Calculations on Bi incorporated on the Te sublattice in stannite Cu₂CdSiTe₄ (I4̄2m) (1 in 16) with PET-OMat-S (machine-learned potential) yield a ΔE_sub of 1.17 eV. With MACE-MPA-0 (machine-learned potential), we obtain for Zn substituting for Mg in MgSn2 (R32) (1 in 8) a ΔE_sub of 0.41 eV.